Computed values

With PBE, we obtain for TiWO5 (I4mm) (remark: doubtful) an electron band mass of 0.37 m_e.
With Stillinger-Weber (force field), we obtain for Cd4HgTe5 (R3m) (+1.6% biaxial strain in the (0001) plane) a mean atomic volume of 35 Å³/atom.
Calculations on HfMoN2 (P-6m2, #187) ((10-10) plane strained biaxially by -0.8%) with PBE yield a calculated energy band gap of 0.0 eV.
With WC, we obtain for Mn5Sn3 (P63/mcm, #193) a DOS near EF (about ±0.4 eV) of 0.661 states/eV per atom, a spin polarisation of the electronic states near the Fermi level of -41.29 % and a largest single-site spin moment (m_max) of 3.415 μB.
Calculations on InLiO2 (R-3m, #166) with LDA yield a formation energy from the elements of -2.0 eV per atom.
With r²SCAN, we obtain for ordered Sn0.25Ge0.25Si0.5O2 (P3, #143) (under biaxial strain of +2.4% in the (0001) plane, other dimensions fixed) a calculated lowest direct band-gap energy E_dir of 4.126 eV.
With LDA, we obtain for SnTe2 (Fd-3m, #227) ((001) plane strained biaxially by -1.5%) a mass per unit volume of 7.077 g/cm^3, a mean nearest-neighbour (NN) spacing of 2.946 Å, a minimum first-shell distance around Te of 2.946 Å, a d_max from Te to its first coordination shell of 2.972 Å and a (001) out-of-plane strain of 1.929 %.
Calculations on NaCuCl2 (Amm2) with PBEsol yield an electron band mass of 0.29 m_e.
With PBE, we obtain for GeIrPtSi (Pmn21, #31) (+1% uniaxial strain parallel to [010]) a mean atomic volume of 16 Å³/atom.
Calculations on PdPtGeSi (Pmn21) with PBE yield a mass per unit volume of 10.44 g/cm^3, a mean nearest-neighbour (NN) spacing of 2.472 Å, a cell length a of 3.608 Å, a lattice parameter b of 5.784 Å, a length of lattice vector c of 6.134 Å and a ⟨d⟩ from the Pt site to its 9 NNs of 2.689 Å.
With r²SCAN, we obtain for Co2O4Si (Fd-3m, #227) ((110) plane strained biaxially by +0.8%) a net spin moment of 0.9 μB/atom.
Calculations on BIn4P5 (Cm, #8) with PBE (remark: doubtful: the gap is so narrow that the bands may be inverted) yield an electron band mass of 0.30 m_e.